Computed values

## orthorhombic ordered Mg0.5Zn0.5F2 (Pnc2, No. 30)
r²SCAN results
maximum longitudinal piezoelectric coefficient e33*: 0.14 C/m²
largest longitudinal piezoelectric modulus d: 1.5 pC/N
largest piezoelectric shear constant d: 2.7 pC/N
magnitude of the piezoelectric charge constant under hydrostatic pressure: 0.2 pC/N
maximum g33 over all directions: 25.2 mV m/N
highest thickness coupling coefficient k_t²: 0.2 %

## orthorhombic Ag2SiTe3 (Cmc2_1, No. 36)
r2SCAN+rVV10 and r2SCAN results
maximum longitudinal piezoelectric coefficient e33*: 0.13 C/m²
largest longitudinal piezoelectric modulus d: 3.1 pC/N
largest piezoelectric shear constant d: 5.3 pC/N
magnitude of the piezoelectric charge constant under hydrostatic pressure: 1.7 pC/N
maximum g33 over all directions: 29.0 mV m/N
highest thickness coupling coefficient k_t²: 0.2 %

## orthorhombic MgBeO2 (Pna2_1, No. 33)
r²SCAN results
maximum longitudinal piezoelectric coefficient e33*: 1.62 C/m²
largest longitudinal piezoelectric modulus d: 10.8 pC/N
largest piezoelectric shear constant d: 13.8 pC/N
magnitude of the piezoelectric charge constant under hydrostatic pressure: 1.1 pC/N
maximum g33 over all directions: 115 mV m/N
highest thickness coupling coefficient k_t²: 12.9 %

## rhombohedral BiScO3 (bismuth scandate) (R3c, No. 161)
r²SCAN results
maximum longitudinal piezoelectric coefficient e33*: 4.92 C/m²
largest longitudinal piezoelectric modulus d: 74.9 pC/N
largest piezoelectric shear constant d: 139 pC/N
magnitude of the piezoelectric charge constant under hydrostatic pressure: 38.6 pC/N
maximum g33 over all directions: 112 mV m/N
highest thickness coupling coefficient k_t²: 41.8 %